First-principles data

Calculations on tetragonal AuRuSc2 (P4/mmm) with r²SCAN yield a perceptual lightness L* of 74, an a* (CIELAB colour) of 7, a CIELAB b* of 6 and a CIELAB chroma C* of 9.